At the GGA-PBE level, a (10-10)-oriented hexagonal zinc monosulfide surface (13.3 Å film) shows a surface energy γ of 0.4 J/m2.
At the PBE+D3 level, a N atom occupying an O lattice site (site 3 of 3) in alpha-anhydrous cadmium sulfate (1 in 16) shows a net μ_spin per cell of 1 Bohr magnetons and a maximum spin magnetic moment on a single atom of 0.525 Bohr magnetons.
At the GGA-PBEsol level, a neutral Li interstitial in stishovite (silicon(IV) oxide) (#136) (under +1.5% of biaxial strain in the (001) plane, 24-atom cell) shows a maximum host-atom displacement of 0.164 Å.
According to GGA-PBE, a (11-20)-oriented molybdenum monophosphide surface (#187) (8.0 Å film) has a density of states N(E) averaged over approximately E_F ± 0.2 eV of 0.923 states/eV per atom.
At the r2SCAN+D3(BJ)-ATM level, Ba4ZrTi3O12 (#229) shows a V/N of 13 Å3/atom.
At the PET-OMAD-S (machine-learned potential) level, Ga6P3SbAs2 (C2) shows a longitudinal sound velocity v_l (polycrystalline) of 4.973 km s⁻¹, a shear sound speed (polycrystalline) of 2.848 km s⁻¹ and a Debye temperature derived from elastic moduli of 335.1 K.
According to SevenNet-l3i5 (machine-learned potential), GeSc2S4 (#119) has a V/N of 21 Å3/atom.
At the LAK level, Al4GaAs5 (Cm) shows a conduction-band effective mass of 0.14 m_e.